Simulation summary

Calculations on N substituting for S in Ga4TeSe2S (P3m1) (1 in 4) with PBE+D3 (remark: doubtful: it includes the strain energy of another functional's geometry) yield a substitution energy of 2.59 eV.